First-principles data

When Nd3Si2S8Br (C2/c) is calculated with r²SCAN, the ε$_{∞}$ is 5.68, the ε$_{ion}$ is 8.14, the index of refraction (n) is 2.38, the birefringence is 0.064, the reflectance in the transparent region below the gap is 0.167 and the electronic polarizability is 48.1 Å³ per formula unit.